| crystal | symmetry | case | method | indium-115 quadrupole coupling constant eQV_zz/h [MHz] | Voronoi spin population of the atom [electrons] |
|---|---|---|---|---|---|
| bixbyite In2O3 | Ia-3 | Al on In's site next to N on O's site, charge +2, spin 1/2, on the In site with 6 O at a mean 2.19 Å, about C1 symmetry, nucleus: In with 6 O at 2.13 to 2.36 Å, 3.34 Å from the atom with the most spin | PBEsol on HSE06 geometries | 190 | 0.013 |